Simulation summary

Compound, Symmetry, System, Theory, Work function φ [eV]
ordered Mg₀.₆Zn₀.₄O(100), C2/m, 8.7 Å film, PBE+D3(BJ), 5.25
TiCrSb2, -, "(10-10) film, about 14 Å thick, with P for the outermost Sb", DFT-PBEsol, 4.61
copper iron selenide(11-20), P3m1, 5.9 Å film, DFT-PBEsol, 5.36
rhodium, -, "(111)-oriented film, about 11 Å thick, with Au for the outermost Rh", DFT-r2SCAN, 5.15